DFT results

formula & space group & theory & result \\
\hline
MgRb$_{2}$H$_{4}$ & Pnma, no. 62 & r2SCAN & computed band gap 4.44 eV \\
Ca2EuIrO6 & R-3 & r2SCAN & magnetisation 0.35 T; spin polarisation at Fermi level 100 % \\
V$_{2}$Cd$_{3}$O$_{8}$ & Cmce, no. 64 & r2SCAN & distance to the next valence band 0.04 eV \\
NbNi2B2 & I4/mmm & r2SCAN & log moment slope with log volume 3.82; hydrostatic bulk modulus 284 GPa \\